Computed values

LiTa2S4 (P-3m1), sheet, 1 layer
functional: DFT (r2SCAN)
mean density of states in a window of roughly ±0.2 eV centred on EF: 0.343 states/eV per atom

Ba2 N1 (#166), (112̄0) facet, 6.0 Å film
functional: DFT (PBEsol)
work function Φ: 0.51 eV

O6 Pb2 Ti1 Zr1 (#99)
functional: WC
calculated largest energy gap near the Fermi level: 1.674 eV
calculated ε(lowest unoccupied) − ε(highest occupied): 1.674 eV

1T-TiSe₂ (#164), 2D sheet, 3 layers
functional: optB88-vdW
mean density of states in a window of roughly ±0.2 eV centred on EF: 0.231 states/eV per atom

Hf1 Mo1 S6 Sn1, In_{Sn} defect in a sheet, 1 in 4
functional: DFT (r2SCAN)
remark: doubtful
work function Φ: 6.04 eV

Nb1 Pt2 S1 Se7 Ta1 (#6)
functional: MS2
remark: doubtful: it includes the strain energy of another functional's geometry
mixing energy relative to Ta₂Pt₂SSe₇ and Nb₂Pt₂SSe₇ in the Pm structure: 3.503 meV per atom

MgInPt2Zn2 (Imm2)
functional: DFT (PBE)
mean density of states in a window of roughly ±0.4 eV centred on EF: 0.286 states/eV per atom

NaCl-type BaSe, (110) facet, 11.6 Å film
functional: HSE06@PBE
ionisation energy: 4.34 eV
experimental value: BaSe (cubic, Fm-3m): ionisation energy = 4.7 eV (298 K, photoelectric threshold)